{"compound": "Zr3TiO", "space_group": "#221", "method": "DFT-HSE06", "lowest optical phonon at the zone centre (negative if imaginary) [cm⁻¹]": 158.9}